Calculated properties

SnZnCu₂Se₄ [#121], (100) plane strained biaxially by +1.5%
functional: DFT-LDA
energy relative to the unstrained structure: 2.099 meV/atom
average in-plane stress (tensile positive): 1.000 GPa

Cu₂SeSO₈ [#38], -3% biaxial strain in (001), no Poisson relaxation
functional: PET-OMat-S+D3(BJ) (machine-learned potential)
energy relative to the unstrained structure: 11.93 meV/atom
average in-plane stress (tensile positive): -6.086 GPa

NiCo₄Rh [#8], (001) plane strained biaxially by +1%
functional: PET-OMat-S (machine-learned potential)
energy relative to the unstrained structure: 2.064 meV/atom
average in-plane stress (tensile positive): 2.773 GPa

ordered Si₀.₅Ge₀.₂₅Sn₀.₂₅ [#25], -2.4% biaxial strain in (001), no Poisson relaxation
functional: GGA-PBEsol
energy relative to the unstrained structure: 14.85 meV/atom
average in-plane stress (tensile positive): -4.266 GPa

Al₄Ga₂As₃Sb₃ [#8], strained +6.75% in shear between [100] and [010]
functional: GGA-PBEsol
energy relative to the unstrained structure: 15.54 meV/atom
shear stress component: 2.851 GPa

GeC, 2D slab, ε = +1.6% along the shortest lattice translation, zero transverse strain
functional: PET-MAD-S 1.6 (machine-learned potential)
energy relative to the unstrained structure: 5.889 meV/atom
in-plane uniaxial stress (+ tensile, − compressive): 2.551 N/m

ordered In₀.₅Ga₀.₅N [#26], [010] axis strained uniaxially by +0.75%
functional: PET-MAD-S 1.6 (machine-learned potential)
energy relative to the unstrained structure: 0.506 meV/atom
tension-positive uniaxial stress: 1.633 GPa

SiO₂ [#9], strained +3.6% in shear between [100] and [010]
functional: GGA-PBEsol
energy relative to the unstrained structure: 1.261 meV/atom
shear stress component: 0.816 GPa

BiYTe₃ [#160], (0001) plane strained biaxially by +0.8%
functional: PBE+D3(BJ)
energy relative to the unstrained structure: 0.862 meV/atom
average in-plane stress (tensile positive): 0.520 GPa

ordered Sn₀.₃₇₅Ge₀.₃₇₅Si₀.₂₅ [#156], (112̄0) plane strained biaxially by +0.5%
functional: GFN1-xTB (tight binding)
energy relative to the unstrained structure: 0.451 meV/atom
average in-plane stress (tensile positive): 0.530 GPa

ZrTiO4 [Cmmm], +3% shear strain between [100] and [010]
functional: rigid-ion Morse (force field)
energy relative to the unstrained structure: 2.154 meV/atom
shear stress component: 1.982 GPa

Zr₄CAs₄ [#139], -3.6% biaxial strain in (001), no Poisson relaxation
functional: GGA-PBEsol
energy relative to the unstrained structure: 45.59 meV/atom
average in-plane stress (tensile positive): -8.339 GPa

Ga₃InN₃Sb [#156], (0001) plane strained biaxially by +1%
functional: GFN1-xTB (tight binding)
energy relative to the unstrained structure: 2.050 meV/atom
average in-plane stress (tensile positive): 1.988 GPa

SnRbCsI₆ [#216], +1.5% biaxial strain in (111), no Poisson relaxation
functional: GGA-PBEsol
energy relative to the unstrained structure: 1.543 meV/atom
average in-plane stress (tensile positive): 0.368 GPa

KH₃F₄ [#167], [11̄00] axis strained uniaxially by +1.5%
functional: GGA-PBE
energy relative to the unstrained structure: 0.196 meV/atom
tension-positive uniaxial stress: 0.395 GPa

TiTaNb5N7 [I4mm], +3.6% shear strain between [001] and [100]
functional: PET-OMat-S (machine-learned potential)
energy relative to the unstrained structure: 2.985 meV/atom
shear stress component: 2.490 GPa

antifluorite Na₂Te, [111] axis strained uniaxially by +2.4%
functional: PW91
energy relative to the unstrained structure: 1.490 meV/atom
tension-positive uniaxial stress: 0.682 GPa

ordered W₀.₂₅Mo₀.₇₅S₁.₅Se₀.₅ [#8], (100) plane strained biaxially by +4.5%
functional: PET-OMAD-S+D3(BJ) (machine-learned potential)
energy relative to the unstrained structure: 55.54 meV/atom
average in-plane stress (tensile positive): 10.98 GPa

2H-SnS₂ [#164], [11̄00] axis strained uniaxially by -1%
functional: PBEsol+D3
energy relative to the unstrained structure: 0.822 meV/atom
tension-positive uniaxial stress: -1.220 GPa

ordered K₀.₅Li₀.₅BiO₃ [#155], [11̄00] axis strained uniaxially by -3%
functional: DFT-LDA
energy relative to the unstrained structure: -13.27 meV/atom
tension-positive uniaxial stress: -5.206 GPa

NaCuSe [P4/nmm], +1.2% uniaxial strain along [110]
functional: GGA-PBEsol
energy relative to the unstrained structure: 0.320 meV/atom

PtNiPd₂Ge₄ [#6], +3% biaxial strain in (100), no Poisson relaxation
functional: SevenNet-l3i5 (machine-learned potential)
energy relative to the unstrained structure: 20.64 meV/atom
average in-plane stress (tensile positive): 6.419 GPa

shandite Pb₂Ni₃S₂, (0001) plane strained biaxially by +1%
functional: PET-OMat-S (machine-learned potential)
energy relative to the unstrained structure: 1.066 meV/atom
average in-plane stress (tensile positive): 0.933 GPa

ordered Sc₀.₅In₀.₅N [#6], [100] axis strained uniaxially by +1.5%
functional: GGA-PBEsol
energy relative to the unstrained structure: 2.412 meV/atom
tension-positive uniaxial stress: 4.463 GPa

ordered MgS₀.₇₅Te₀.₂₅ [#6], [010] axis strained uniaxially by +2.25%
functional: GGA-PBEsol
energy relative to the unstrained structure: 1.635 meV/atom
tension-positive uniaxial stress: 0.929 GPa

BiIr2NbS8 [Pmn21], +2% biaxial strain in the (001) plane
functional: PET-MAD-S 1.6+D3(BJ) (machine-learned potential)
energy relative to the unstrained structure: 7.857 meV/atom
average in-plane stress (tensile positive): 2.997 GPa

Nb₃Ta₂TiN₆ [#8], strained +6.75% in shear between [001] and [010]
functional: PET-MAD-S 1.6 (machine-learned potential)
energy relative to the unstrained structure: 22.48 meV/atom
shear stress component: 9.941 GPa

shandite-type Pb₂Ni₃Se₂ [#166], (101̄0) plane strained biaxially by -0.75%
functional: MACE-MPA-0 (machine-learned potential)
energy relative to the unstrained structure: 0.498 meV/atom
average in-plane stress (tensile positive): -0.553 GPa

In4BP5 [Cm], -2% biaxial strain in the (001) plane
functional: GFN1-xTB (tight binding)
energy relative to the unstrained structure: 6.138 meV/atom
average in-plane stress (tensile positive): -2.136 GPa

Cu₆Au [#166], [0001] axis strained uniaxially by -1%
functional: EAM (force field)
energy relative to the unstrained structure: 0.675 meV/atom
tension-positive uniaxial stress: -1.697 GPa

ordered Sn₀.₅Si₀.₂₅Ge₀.₂₅O₂ [#71], (001) plane strained biaxially by -0.75%
functional: rigid-ion Morse (force field)
energy relative to the unstrained structure: 2.499 meV/atom
average in-plane stress (tensile positive): -5.232 GPa

ordered AlAs₀.₅Sb₀.₅ [#160], strained +1.5% in shear between [11̄00] and [0001]
functional: DFT-LDA
energy relative to the unstrained structure: 0.533 meV/atom
shear stress component: 0.442 GPa